Computed values

an O vacancy with 2 N in place of 2 O beside it near the interface of orthorhombic Hf0.5Zr0.5O2(100) on amorphous Al2O3, 0.0 Å into the amorphous Al2O3 from interface 1 / HISS (remark: one site in one model; involves a charge at which two N have bonded as N2 or its anion; the defect moves or rebonds away from this site; a nearby site is lower; a lower state of another sort isn't counted; includes a wider rearrangement of the stack; its depth differs with its charge; the same calculation in HSE06 missed its lab check) / transition level above valence band of orthorhombic Hf0.5Zr0.5O2 (+6/+4): 2.84 eV
V_O–H pair near the orthorhombic Hf₀.₅Zr₀.₅O₂(100)/amorphous SiO₂ heterointerface, located 1.8 Å inside the orthorhombic Hf₀.₅Zr₀.₅O₂ layer from interface 1 / r²SCAN (remark: one site in one model; a metastable level in HSE06; the same calculation in HSE06 missed its lab check) / transition level above valence band of orthorhombic Hf0.5Zr0.5O2 (+1/0): 4.17 eV / transition level above valence band of orthorhombic Hf0.5Zr0.5O2 (0/-1): 3.66 eV